Computed values

* Sr₃Ge₂O₇ (space group I4/mmm, tetragonal): r2SCANh energy of formation -2.6 eV per atom
* Sr₃Ga₈ intermetallic (space group Immm, orthorhombic), (017) facet: DFT-r2SCAN work function 3.6 eV
* Os2Ge3 (space group Pbcn): DFT-r2SCAN density 12.90 g/cm³, energy above competing phases -4 meV/atom, cohesive energy 5.63 eV/atom [experimental value: density 12.82 g/cm³ (orthorhombic, Ru2Si3 type)]
* ZnGa2SnP4 (space group I-42m): DFT-HSE06 least vertical distance from the electrons' band to the next, near its edge, in HSE06, up to 5 eV 0.03 eV